Simulation summary

HBr on the (321) surface of molybdenum by rev-vdW-DF2 -> shortest Br-Mo distance (adsorbate Br, surface Mo) 2.74 Å, d(Br–H) in the adsorbate 1.50 Å